Within PBEsol, planar-constrained hexagonal h-ZnO with 33.3% of the cations replaced by Mg (clamped to the wurtzite phase's (0001) plane at -1% biaxial strain, one quasi-random Zn32Mg16O48 cell) (remark: the same calculation in HSE06 missed its lab check) is found to have a computed energy gap (counting any defect levels) of 1.77 eV.
Within HSE06 on r²SCAN+rVV10 geometries, O-deficient, Ga-doped monoclinic ZrO2 (P21/c), 6.25% of cation sites holding Ga and 1.56% of O sites empty for charge neutrality (clamped to the polar phase's (111) plane at +2% biaxial strain, in its own lowest orientation, one quasi-random Zr30Ga2O63 cell) (remark: not checked against measurements) is found to have a computed energy gap (counting any defect levels) of 5.22 eV.
monoclinic (P21/c) HfO2 with Gd on 6.25% of the cation sites and compensating vacancies on 1.56% of the O sites (clamped to the polar phase's (111) plane at -2% biaxial strain, in its own lowest orientation, one quasi-random Hf30Gd2O63 cell) was studied in HSE06 on r²SCAN+rVV10 geometries (remark: not checked against measurements; the monoclinic phase is strongly distorted; 4f levels left out), where its computed energy gap (counting any defect levels) equals 5.61 eV.
Within HSE06 on r²SCAN+rVV10 geometries, polar orthorhombic (Pca21) ZrO2 with Si on 6.25% of the cation sites ((111) film at -2% biaxial strain, one quasi-random Zr30Si2O64 cell) (remark: not checked against measurements; the polar phase is strongly distorted) is found to have a computed energy gap (counting any defect levels) of 5.51 eV.